Simulation summary

Hf2Sn2S7Se [Pm]; HSE06+D3(BJ); theoretical maximum bandgap in the neighbourhood of the Fermi energy 0.867 eV; theoretical E_LUMO − E_HOMO 0.867 eV
MnPdNiGa [I-4m2]; PBEsol; theoretical Eg 0.00 eV
CuMn5S8 [F-43m], neutral Vac_S defect (next to 1 Cu and 3 Mn), 28-atom cell, from the pure elements; PBEsol; formation energy E_f 2.48 eV
Mg2RuCoSb2 [C2/c], Al_Co defect, 1 in 4; BEEF-vdW; average DOS within approximately ±0.4 eV of the Fermi level 0.537 states/eV per atom; spin polarisation of the electronic states near the Fermi level -1.81 %; net μ_spin per cell 1.654 μB; max. atomic spin moment ms 0.787 μB
CsInF3 [R-3], neutral Vac_F defect, 30-atom cell; HSE06; theoretical maximum bandgap in the neighbourhood of the Fermi energy 2.050 eV; theoretical E_LUMO − E_HOMO 0.934 eV; net μ_spin per cell 1 μB; max. atomic spin moment ms 0.150 μB
PdSe6I2 [P-1], two-dimensional (2D) nanosheet, 4 layers; LDA; ionization energy 5.69 eV
Sc2TiAs3(110) surface [I4/mmm], 10.6 Å film; r2SCAN; mean nearest-neighbour (NN) spacing 2.609 Å; vertical distance between the film's topmost and bottommost nuclei 8.408 Å; smallest interatomic separation 2.452 Å
Ti2Ag [I4/mmm], Y_Ag defect, 1 in 9; PBEsol; ΔE_sub 1.26 eV
Cd2GeSe4 [I-42m]; PET-MAD-S 1.6 (machine-learned potential) (remark: without LO-TO splitting); highest-frequency Γ mode without LO–TO splitting 274 1/cm
Zr4Zn3Al(110) surface [P4/mmm], 10.8 Å film; HSE06; theoretical Eg 0.00 eV
Y2CoAl4Ge2(001) surface [I4/mmm], 9.7 Å film; r2SCAN; mean nearest-neighbour (NN) spacing 2.618 Å; vertical distance between the film's topmost and bottommost nuclei 6.912 Å; smallest interatomic separation 2.412 Å
Sc4Ag2ZnGa [R-3m], (11-20) surface, 11.8 Å film; LDA; average DOS within approximately ±0.2 eV of the Fermi level 1.052 states/eV per atom
Sr7Ca3(001) surface [P-1], 10.2 Å film; r2SCAN; average DOS within approximately ±0.2 eV of the Fermi level 1.275 states/eV per atom
LaNiGe(100) surface [P4/nmm], 10.5 Å film; r2SCAN; surface energy σ 1.07 J/m²
Cs2SeO3 [P-3m1]; r2SCAN; theoretical Eg 4.61 eV
CsCo2S2(100) surface [I4/mmm], 3.7 Å film; PBEsol; mean nearest-neighbour (NN) spacing 2.381 Å; vertical distance between the film's topmost and bottommost nuclei 2.711 Å; smallest interatomic separation 2.087 Å